Relaxed structures from a DFT study of interstitial H near the interface of Al2O3 on In-terminated InP(001)

They can include metastable forms and reference structures, such as a clean host or a free molecule. Learned potentials proposed many of the starting structures, and made any amorphous part.

A periodic cell (Al58H3In56O98P48, charge -1), relaxed in r2SCAN:
263
Lattice="11.8136 0 0 0 11.8136 0 0.3338 0.4991 31.6408" pbc="T T T"
In 0.408 0.176 0.039
O 7.927 10.868 0.055
In 9.055 3.123 0.242
In 11.416 6.349 0.233
In 6.098 0.049 0.397
In 2.726 3.45 0.384
In 8.875 9.251 1.024
In 2.917 9.166 1.064
P 7.354 1.859 1.694
P 4.334 5.005 1.656
P 1.431 1.772 1.823
P 10.247 4.74 1.815
P 7.129 7.665 1.834
P 1.273 7.52 1.885
P 10.579 10.864 1.897
P 4.524 10.759 2.059
In 5.764 3.432 3.064
In 8.876 0.392 3.23
In 8.69 6.248 3.239
In 11.784 3.276 3.259
In 2.88 6.123 3.34
In 2.913 0.44 3.379
In 11.79 9.21 3.358
In 5.962 9.157 3.472
P 4.473 1.9 4.748
P 7.29 4.721 4.733
P 10.27 7.678 4.748
P 10.293 1.851 4.786
P 1.402 4.705 4.843
P 4.331 7.703 4.812
P 1.507 10.658 4.822
P 7.436 10.742 4.815
In 11.784 0.336 6.211
In 5.91 0.385 6.227
In 8.798 3.305 6.226
In 5.861 6.224 6.212
In 11.752 6.234 6.242
In 8.862 9.19 6.236
In 2.951 3.274 6.254
In 2.947 9.192 6.31
P 1.472 1.781 7.721
P 4.423 4.748 7.739
P 10.294 4.749 7.735
P 1.444 7.695 7.74
P 7.364 7.701 7.7
P 4.45 10.69 7.733
P 10.343 10.655 7.724
P 7.379 1.818 7.758
In 2.948 0.317 9.194
In 8.866 0.313 9.181
In 5.904 3.291 9.207
In 11.801 3.264 9.166
In 2.941 6.218 9.178
In 8.84 6.242 9.182
In 5.909 9.18 9.175
In 11.799 9.177 9.197
P 4.434 1.792 10.675
P 10.361 1.768 10.674
P 1.46 4.748 10.66
P 7.397 4.761 10.685
P 4.453 7.665 10.659
P 10.345 7.679 10.684
P 1.465 10.649 10.677
P 7.405 10.63 10.668
In 5.951 0.327 12.111
In 2.944 3.276 12.104
In 8.902 3.28 12.106
In 2.932 9.12 12.073
In 8.869 9.146 12.137
In 11.814 0.29 12.176
In 5.94 6.224 12.166
In 11.818 6.201 12.163
P 4.444 10.589 13.485
P 1.475 1.829 13.61
P 7.444 1.815 13.582
P 4.45 4.709 13.601
P 1.491 7.686 13.641
P 10.318 10.603 13.65
P 10.376 4.692 13.658
P 7.473 7.64 13.674
In 3.01 0.288 14.906
In 5.965 9.22 14.975
In 8.897 0.356 15.086
In 5.921 3.223 15.063
In 2.973 6.166 15.056
In 11.747 9.072 15.125
In 11.824 3.235 15.186
In 8.93 6.116 15.185
P 4.641 1.494 16.435
P 4.599 7.62 16.443
P 1.405 10.766 16.381
P 7.28 10.794 16.485
P 7.412 4.596 16.648
P 1.557 4.728 16.605
P 10.405 1.685 16.681
P 10.492 7.472 16.753
In 2.961 9.144 17.448
In 8.818 9.139 17.538
In 3.047 2.953 17.63
In 6.304 6.457 17.953
In 0.321 0.44 18.188
In 8.84 3.025 18.177
In 6.053 0.362 18.436
O 1.512 7.943 18.381
In 0.461 6.172 18.466
O 7.297 8.118 18.595
O 1.535 2.016 18.769
O 7.814 1.385 19.121
O 4.446 3.289 19.139
H 9.596 4.114 19.293
O 2.678 10.137 19.33
O 8.639 10.218 19.384
O 4.32 0.648 19.733
O 3.402 5.969 19.667
Al 1.329 8.984 19.77
O 5.63 10.212 19.835
O 0.741 4.58 19.905
Al 7.141 9.286 19.927
Al 4.614 4.79 19.983
O 6.083 5.802 19.956
O 11.43 9.307 20.021
O 11.566 11.749 20.115
Al 1.133 2.895 20.225
Al 10.122 10.628 20.338
Al 3.989 10.815 20.33
O 11.742 6.916 20.65
Al 4.381 2.198 20.715
Al 7.981 1.364 20.928
O 11.412 2.433 20.959
O 6.26 2.12 21.085
Al 3.105 6.782 21.139
O 2.276 8.297 21.121
O 2.601 2.897 21.226
O 9.542 0.408 21.334
Al 0.478 5.462 21.394
O 7.171 8.195 21.374
Al 6.211 6.678 21.529
Al 10.974 8.309 21.521
O 4.77 3.97 21.566
O 9.575 9.528 21.643
O 8.541 3.012 21.663
Al 11.374 0.78 21.82
O 3.201 10.6 22.011
Al 10.267 3.216 22.096
Al 6.695 3.611 22.086
O 2.14 5.621 22.145
O 4.554 6.887 22.149
O 7.3 11.876 22.079
O 4.283 1.128 22.3
O 10.954 4.835 22.379
O 1.255 0.846 22.534
O 6.936 5.374 22.505
Al 3.079 4.024 22.593
O 9.863 7.339 22.64
Al 8.459 8.514 22.675
O 0.348 9.016 22.706
Al 2.166 9.218 22.653
Al 5.96 1.006 22.756
Al 8.937 11.433 22.985
Al 2.875 12.106 22.978
O 10.832 11.414 23.24
O 10.988 2.205 23.376
O 6.498 2.608 23.53
Al 10.286 5.96 23.624
O 1.604 3.678 23.757
O 2.887 8.054 23.823
Al 1.057 1.978 23.949
O 4.151 4.709 23.855
Al 3.798 6.505 23.941
O 8.483 9.912 23.862
O 7.557 7.613 23.991
Al 11.769 10.18 24.014
O 8.788 1.063 24.093
Al 7.331 5.895 24.178
O 8.97 5.066 24.35
O 1.79 10.282 24.274
O 2.804 1.233 24.505
O 6.123 12.166 24.516
O 11.741 6.294 24.596
Al 7.288 1.665 24.766
Al 1.193 5.022 24.904
Al 10.295 1.511 25.017
O 5.213 6.724 24.955
Al 2.411 8.928 25.286
Al 8.112 8.864 25.276
O 12.074 1.293 25.365
Al 5.026 4.689 25.423
O 6.806 4.731 25.393
O 10.958 9.482 25.41
O 2.647 5.843 25.455
O 6.275 9.47 25.556
O 9.418 7.476 25.706
Al 8.547 4.013 25.812
O 10.225 3.198 25.876
Al 11.335 7.702 25.855
Al 3.678 1.427 26.044
Al 6.007 11.167 25.983
O 4.591 3.024 26.116
Al 5.353 8.075 26.109
O 7.799 2.41 26.224
O 1.2 8.277 26.365
O 9.712 12.136 26.368
O 1.028 4.205 26.466
O 3.678 8.647 26.484
O 4.515 11.788 26.662
O 8.54 9.62 26.867
Al 10.235 10.424 26.9
Al 0.743 0.89 26.988
Al 11.384 3.499 27.216
Al 2.613 5.039 27.199
O 4.605 5.349 27.181
O 11.11 6.526 27.215
Al 9.352 6.572 27.222
O 6.6 7.357 27.199
O 2.373 1.429 27.274
O 8.786 4.923 27.328
O 12.029 11.096 27.256
O 6.887 11.979 27.326
Al 8.443 1.071 27.465
Al 2.375 8.126 27.783
Al 4.873 3.568 27.888
O 11.528 1.913 27.991
O 1.865 6.381 28.14
Al 5.967 6.057 28.239
Al 7.611 8.774 28.221
O 3.121 3.759 28.37
O 6.441 4.343 28.514
O 10.735 9.383 28.451
O 5.972 9.501 28.53
Al 5.343 12.081 28.495
O 4.872 1.99 28.592
O 8.954 2.434 28.59
Al 12.022 6.063 28.627
O 8.8 7.39 28.624
Al 8.202 3.999 28.781
O 11.647 4.351 28.793
O 3.809 7.633 28.822
Al 3.043 1.882 28.933
O 1.867 9.528 28.912
Al 12.093 10.398 28.861
O 9.183 11.907 28.903
Al 10.455 1.314 29.34
O 3.652 11.871 29.275
H 3.475 6.905 29.361
Al 9.926 8.342 29.707
Al 5.172 8.469 29.667
O 5.999 6.897 29.818
O 11.396 7.076 29.844
O 8.338 9.428 29.752
O 11.636 11.758 29.906
Al 2.981 10.47 29.999
Al 8.031 11.121 29.976
O 6.425 11.926 29.959
O 1.721 2.122 30.109
Al 0.549 3.457 30.195
O 8.658 4.666 30.289
O 10.903 2.454 30.745
O 4.184 9.388 30.769
H 4.2 3.128 30.952
O 1.233 4.765 31.157
O 2.068 10.878 31.431
O 10.29 8.48 31.451
In 7.054 5.953 31.62

A periodic cell (Al58H3In56O98P48, charge +1), relaxed in r2SCAN:
263
Lattice="11.8136 0 0 0 11.8136 0 0.3338 0.4991 31.6408" pbc="T T T"
In 0.607 0.103 0.073
In 8.96 3.008 0.073
In 2.792 3.352 0.25
In 11.543 6.243 0.165
O 7.944 10.869 0.164
In 6.619 5.671 0.363
In 6.081 11.812 0.469
In 2.982 8.992 0.924
In 9.013 9.239 0.911
P 7.425 1.767 1.698
P 10.27 4.603 1.664
P 4.559 4.716 1.668
P 1.607 1.713 1.809
P 1.395 7.362 1.839
P 7.433 7.539 1.894
P 10.726 10.786 1.857
P 4.55 10.566 2.017
In 9.005 0.301 3.188
In 5.937 3.223 3.225
In 11.834 3.178 3.167
In 3.085 6.061 3.284
In 8.942 6.062 3.324
In 0.11 9.089 3.31
In 3.011 0.295 3.383
In 5.988 9.001 3.432
P 10.398 1.76 4.745
P 1.551 4.589 4.696
P 10.434 7.578 4.74
P 7.546 10.576 4.691
P 4.562 1.727 4.773
P 7.425 4.626 4.77
P 4.445 7.575 4.824
P 1.585 10.546 4.8
In 6.04 0.204 6.208
In 11.867 0.235 6.2
In 3.02 3.16 6.229
In 0.115 6.103 6.202
In 8.96 9.075 6.21
In 8.922 3.182 6.253
In 5.975 6.109 6.259
In 3.026 9.095 6.305
P 1.542 1.688 7.693
P 7.465 1.688 7.719
P 4.485 4.637 7.708
P 10.422 4.662 7.692
P 1.54 7.592 7.718
P 7.46 7.62 7.686
P 4.538 10.577 7.71
P 10.412 10.56 7.688
In 3.026 0.224 9.175
In 8.943 0.209 9.185
In 5.972 3.171 9.179
In 11.881 3.169 9.173
In 3.023 6.118 9.183
In 8.944 6.146 9.16
In 5.985 9.08 9.187
In 11.867 9.078 9.175
P 1.52 4.671 10.647
P 7.458 4.672 10.627
P 4.511 7.581 10.648
P 1.521 10.568 10.637
P 4.486 1.711 10.652
P 10.415 1.689 10.656
P 10.408 7.601 10.664
P 7.458 10.553 10.656
In 5.995 0.251 12.109
In 2.994 3.198 12.102
In 8.941 3.202 12.094
In 6 6.128 12.147
In 2.975 9.044 12.064
In 8.918 9.064 12.129
In 11.869 0.209 12.163
In 11.87 6.125 12.163
P 4.469 10.53 13.468
P 1.499 1.772 13.593
P 7.463 1.761 13.569
P 4.49 4.643 13.587
P 10.398 4.633 13.637
P 1.523 7.628 13.629
P 7.497 7.574 13.648
P 10.351 10.543 13.623
In 3.033 0.234 14.893
In 3.007 6.106 15.047
In 5.986 9.157 14.963
In 8.912 0.289 15.064
In 5.94 3.162 15.077
In 11.762 9.014 15.117
In 11.831 3.177 15.182
In 8.946 6.06 15.171
P 4.619 1.46 16.45
P 4.608 7.577 16.442
P 1.405 10.733 16.351
P 7.27 10.762 16.46
P 7.423 4.561 16.644
P 1.56 4.688 16.582
P 10.378 1.642 16.672
P 10.474 7.443 16.736
In 2.962 9.113 17.431
In 8.801 9.116 17.54
In 3.02 2.919 17.653
In 6.319 6.423 17.958
In 0.31 0.405 18.16
In 8.804 2.972 18.185
O 1.461 7.953 18.325
In 6.007 0.335 18.443
In 0.447 6.161 18.419
O 7.287 8.098 18.61
O 1.456 2.022 18.769
O 7.682 1.43 19.191
O 4.416 3.296 19.15
O 2.614 10.162 19.281
O 8.55 10.265 19.348
H 9.532 4.015 19.358
O 3.294 5.957 19.634
Al 1.25 9.003 19.702
O 4.281 0.677 19.775
O 5.571 10.234 19.787
O 0.594 4.593 19.881
Al 7.082 9.294 19.909
O 11.353 9.358 19.944
Al 4.538 4.818 19.97
O 6.016 5.819 19.966
O 11.461 11.805 20.092
Al 1.028 2.919 20.211
Al 10.027 10.673 20.3
Al 3.916 10.835 20.299
O 11.651 6.959 20.594
Al 4.292 2.228 20.743
Al 7.866 1.434 20.993
O 11.325 2.481 21.02
O 2.195 8.315 21.05
Al 2.989 6.782 21.105
O 6.16 2.18 21.228
O 2.513 2.929 21.183
O 9.437 0.477 21.342
Al 0.327 5.5 21.361
O 7.076 8.251 21.394
Al 6.11 6.727 21.53
Al 10.894 8.352 21.459
O 4.667 4.023 21.567
O 9.505 9.566 21.584
Al 11.299 0.8 21.767
O 8.416 3.077 21.774
O 3.12 10.635 21.957
Al 10.165 3.27 22.148
Al 6.589 3.719 22.15
O 1.997 5.635 22.099
O 4.436 6.868 22.101
O 7.214 11.992 22.204
O 4.155 1.185 22.372
O 10.815 4.907 22.391
O 1.16 0.91 22.539
Al 2.956 4.072 22.534
O 6.812 5.475 22.59
O 9.789 7.41 22.605
O 0.278 9.08 22.631
Al 2.102 9.234 22.573
Al 8.409 8.602 22.669
Al 5.827 1.091 22.834
Al 8.883 11.562 23.023
Al 2.751 12.084 23.005
O 10.775 11.504 23.208
O 10.884 2.349 23.48
Al 10.131 6.05 23.634
O 6.264 2.812 23.704
O 1.53 3.712 23.723
O 2.831 8.101 23.742
O 4.051 4.689 23.845
Al 0.93 2.045 23.934
O 8.52 10.019 23.858
Al 11.715 10.241 23.932
Al 3.75 6.525 23.974
O 7.592 7.758 24.044
O 8.724 1.171 24.168
O 1.739 10.346 24.187
Al 7.068 6.106 24.292
O 8.824 5.254 24.48
O 6.05 0.494 24.613
O 2.7 1.144 24.57
O 11.615 6.381 24.57
O 5.282 6.962 24.718
Al 7.233 1.787 24.82
Al 1.075 5.12 24.788
Al 10.202 1.692 25.119
Al 5.109 4.073 25.084
Al 2.359 8.979 25.197
O 2.493 5.995 25.295
Al 8.178 8.994 25.292
O 11.993 1.466 25.416
O 6.677 4.792 25.446
O 10.97 9.592 25.385
O 6.385 9.665 25.56
O 9.423 7.645 25.788
Al 8.439 4.188 25.919
Al 11.324 7.78 25.861
Al 5.415 8.271 25.892
O 10.124 3.362 26.02
Al 3.63 1.229 26.061
O 4.648 2.708 26.094
Al 6.078 11.299 26.081
O 7.744 2.549 26.261
O 1.221 8.325 26.349
O 3.719 8.757 26.304
O 0.977 4.28 26.374
O 9.684 0.521 26.509
O 4.409 5.111 26.68
Al 10.278 10.568 26.846
O 4.548 11.722 26.813
O 8.605 9.8 26.89
Al 0.726 0.991 26.974
Al 2.566 5.044 26.998
O 6.575 7.402 26.991
Al 11.387 3.61 27.233
O 11.067 6.543 27.2
O 12.045 11.186 27.203
O 2.374 1.368 27.325
Al 9.299 6.679 27.251
O 6.916 12.119 27.448
O 8.569 5.107 27.467
Al 8.385 1.364 27.635
Al 5.483 6.186 27.618
Al 2.614 8.045 27.659
Al 4.756 3.593 27.775
O 11.541 2.013 28.038
O 1.949 6.397 28.027
O 3.027 3.762 28.248
Al 7.805 8.987 28.29
O 4.271 7.357 28.383
O 10.847 9.409 28.383
O 6.041 4.731 28.52
Al 12.11 6.147 28.529
Al 5.388 12.217 28.578
O 4.88 2.109 28.663
O 8.828 7.526 28.685
O 6.176 9.493 28.659
Al 0.457 10.338 28.709
O 8.362 2.746 28.805
O 11.694 4.447 28.808
O 2.056 9.5 28.764
Al 3.05 1.929 28.931
Al 7.759 4.346 28.926
O 9.241 12.243 29.081
Al 10.767 1.198 29.429
O 3.707 11.96 29.372
Al 5.166 8.407 29.503
Al 10.088 8.407 29.686
O 11.546 7.14 29.793
O 8.607 9.649 29.775
Al 3.049 10.477 29.917
O 11.879 11.679 29.865
O 6.463 11.983 30.039
O 1.752 2.172 30.144
Al 8.12 11.291 30.054
Al 0.585 3.517 30.176
H 5.312 6.254 30.16
O 5.901 6.997 30.36
O 8.038 4.878 30.649
O 4.141 9.267 30.595
O 10.933 2.494 30.7
H 4.284 3.249 30.746
O 1.297 4.771 31.194
O 10.382 8.387 31.444
O 2.147 10.771 31.39

A periodic cell (Al58H3In56O98P48, charge -1), relaxed in r2SCAN:
263
Lattice="11.8136 0 0 0 11.8136 0 0.3338 0.4991 31.6408" pbc="T T T"
In 0.454 0.158 0.012
O 7.964 10.884 0.058
In 9.086 3.047 0.187
In 7.08 5.453 0.25
In 11.453 6.299 0.211
In 6.125 0.043 0.407
In 2.742 3.446 0.361
In 2.93 9.118 1.021
In 8.928 9.263 0.998
P 4.39 5.009 1.592
P 7.388 1.845 1.692
P 1.466 1.763 1.805
P 10.248 4.704 1.787
P 1.29 7.491 1.874
P 7.194 7.728 1.9
P 10.629 10.87 1.878
P 4.527 10.726 2.022
In 5.805 3.436 3.043
In 8.922 0.387 3.222
In 11.817 3.276 3.232
In 2.941 6.128 3.3
In 8.755 6.26 3.265
In 11.832 9.208 3.339
In 2.942 0.426 3.357
In 5.971 9.198 3.497
P 4.504 1.898 4.717
P 7.32 4.725 4.72
P 10.331 1.856 4.773
P 1.456 4.706 4.803
P 4.36 7.703 4.806
P 10.325 7.687 4.754
P 1.536 10.658 4.811
P 7.472 10.761 4.818
In 11.812 0.335 6.201
In 5.939 0.402 6.223
In 2.981 3.269 6.232
In 8.827 3.304 6.212
In 5.889 6.223 6.205
In 11.81 6.228 6.227
In 8.889 9.19 6.232
In 2.969 9.191 6.302
P 1.498 1.784 7.705
P 4.444 4.746 7.723
P 10.328 4.753 7.711
P 1.473 7.697 7.736
P 7.388 7.703 7.689
P 4.475 10.696 7.715
P 10.367 10.659 7.715
P 7.405 1.829 7.753
In 2.969 0.318 9.182
In 8.886 0.315 9.173
In 5.923 3.296 9.201
In 11.823 3.265 9.153
In 2.966 6.215 9.171
In 8.869 6.242 9.166
In 5.929 9.184 9.164
In 11.818 9.177 9.189
P 1.476 4.751 10.647
P 4.471 7.669 10.647
P 4.449 1.797 10.663
P 10.378 1.773 10.662
P 7.417 4.767 10.67
P 10.361 7.681 10.674
P 7.42 10.635 10.656
P 1.482 10.653 10.663
In 5.961 0.329 12.102
In 2.954 3.277 12.096
In 8.913 3.281 12.097
In 2.943 9.12 12.063
In 8.88 9.147 12.127
In 11.827 0.292 12.166
In 5.955 6.226 12.155
In 11.83 6.201 12.155
P 4.45 10.593 13.473
P 1.48 1.835 13.6
P 7.449 1.82 13.571
P 4.459 4.713 13.588
P 10.383 4.696 13.648
P 1.499 7.69 13.63
P 10.326 10.608 13.635
P 7.48 7.645 13.661
In 3.015 0.292 14.895
In 2.978 6.166 15.047
In 5.967 9.221 14.965
In 8.897 0.355 15.074
In 5.923 3.225 15.057
In 11.747 9.072 15.116
In 11.823 3.236 15.181
In 8.932 6.12 15.175
P 4.635 1.501 16.429
P 4.601 7.621 16.434
P 1.405 10.77 16.363
P 7.275 10.799 16.471
P 7.414 4.601 16.637
P 1.556 4.732 16.593
P 10.397 1.687 16.671
P 10.487 7.479 16.741
In 2.958 9.146 17.434
In 8.809 9.142 17.53
In 3.036 2.955 17.628
In 6.301 6.455 17.95
In 0.313 0.435 18.174
In 8.827 3.021 18.173
In 6.037 0.361 18.433
O 1.493 7.956 18.351
In 0.459 6.176 18.458
O 7.292 8.118 18.59
O 1.51 2.023 18.753
O 7.782 1.399 19.123
O 4.433 3.297 19.133
H 9.573 4.105 19.299
O 2.658 10.147 19.308
O 8.612 10.237 19.363
O 4.302 0.657 19.727
O 3.358 5.965 19.658
Al 1.306 8.993 19.743
O 5.613 10.223 19.81
O 0.689 4.58 19.889
O 6.053 5.808 19.949
Al 7.124 9.292 19.917
Al 4.582 4.8 19.979
O 11.406 9.32 19.986
O 11.537 11.765 20.1
Al 1.099 2.9 20.211
Al 10.095 10.643 20.319
Al 3.968 10.822 20.313
O 11.708 6.92 20.614
Al 4.352 2.205 20.712
Al 7.946 1.384 20.932
O 11.381 2.445 20.957
O 6.227 2.139 21.096
Al 3.061 6.774 21.138
O 2.246 8.296 21.089
O 2.572 2.9 21.202
O 9.512 0.426 21.323
Al 0.419 5.466 21.379
O 7.135 8.21 21.371
Al 6.172 6.69 21.523
Al 10.946 8.315 21.487
O 4.727 3.981 21.564
O 9.548 9.534 21.609
O 8.504 3.028 21.676
Al 11.349 0.79 21.807
O 3.177 10.597 21.984
Al 10.234 3.226 22.098
Al 6.664 3.636 22.1
O 2.082 5.61 22.122
O 4.513 6.867 22.134
O 7.272 11.898 22.087
O 4.245 1.131 22.301
O 10.9 4.851 22.38
O 1.231 0.857 22.518
O 6.879 5.401 22.526
Al 3.035 4.034 22.568
O 9.841 7.356 22.609
Al 2.143 9.21 22.626
Al 8.445 8.534 22.663
O 0.322 9.021 22.668
Al 5.921 1.017 22.76
Al 8.921 11.462 22.978
Al 2.84 12.086 22.968
O 10.815 11.423 23.215
O 10.961 2.218 23.375
O 6.442 2.625 23.543
Al 10.211 5.986 23.626
O 1.583 3.673 23.738
O 2.864 8.053 23.787
O 8.5 9.941 23.85
Al 1.031 1.979 23.937
O 4.12 4.686 23.861
Al 3.796 6.508 23.987
O 7.59 7.654 23.997
Al 11.745 10.177 23.98
O 8.767 1.083 24.092
Al 7.176 5.973 24.225
O 1.763 10.284 24.235
O 8.887 5.133 24.374
O 2.771 1.18 24.511
O 6.098 12.176 24.527
O 11.684 6.304 24.581
Al 7.264 1.677 24.763
O 5.302 6.809 24.849
Al 1.148 5.047 24.855
Al 10.267 1.549 25.024
Al 5.022 4.418 25.349
Al 2.379 8.927 25.254
Al 8.156 8.895 25.272
O 12.048 1.329 25.365
O 6.751 4.689 25.372
O 2.584 5.898 25.379
O 10.964 9.489 25.398
O 6.337 9.494 25.576
O 9.416 7.512 25.74
Al 8.504 4.049 25.805
O 10.195 3.24 25.876
Al 11.342 7.702 25.872
Al 3.655 1.308 26.043
Al 6.031 11.175 25.998
O 4.621 2.845 26.102
Al 5.381 8.107 26.067
O 7.782 2.429 26.209
O 1.015 4.207 26.419
O 1.222 8.252 26.371
O 3.705 8.693 26.375
O 9.708 12.173 26.38
O 4.521 11.718 26.7
O 8.568 9.657 26.875
Al 10.252 10.447 26.885
Al 0.722 0.903 26.975
O 4.501 5.217 26.965
Al 2.59 5.011 27.135
Al 11.368 3.531 27.201
O 11.09 6.494 27.209
Al 9.325 6.574 27.233
O 12.039 11.097 27.222
O 2.366 1.372 27.283
O 8.701 4.949 27.333
O 6.544 7.363 27.254
O 6.892 12.005 27.341
Al 8.429 1.13 27.48
Al 2.551 8.015 27.748
Al 4.837 3.538 27.864
O 11.506 1.934 27.977
O 1.896 6.35 28.107
Al 5.555 6.178 28.173
Al 7.663 8.81 28.229
O 3.091 3.718 28.325
O 10.775 9.365 28.425
O 6.259 4.497 28.546
O 4.141 7.423 28.508
Al 5.365 12.078 28.514
O 4.88 1.984 28.617
O 8.812 2.498 28.61
Al 12.056 6.077 28.599
O 8.806 7.406 28.645
O 6.062 9.557 28.6
Al 8.042 4.074 28.78
O 11.672 4.362 28.783
O 1.952 9.462 28.849
Al 0.353 10.341 28.794
Al 3.049 1.859 28.925
O 9.202 11.95 28.91
Al 10.515 1.27 29.337
O 3.671 11.862 29.297
Al 5.103 8.484 29.54
Al 9.97 8.346 29.701
O 11.433 7.078 29.83
O 8.42 9.462 29.756
O 11.711 11.72 29.853
O 5.96 6.902 30.041
Al 2.973 10.449 29.965
Al 8.056 11.142 29.977
O 6.448 11.943 29.979
O 1.732 2.111 30.105
Al 0.573 3.457 30.168
O 8.57 4.662 30.317
H 5.308 6.465 30.622
O 10.929 2.429 30.715
O 4.11 9.29 30.691
H 4.205 3.154 30.908
O 1.229 4.746 31.171
O 2.074 10.837 31.409
O 10.302 8.432 31.459
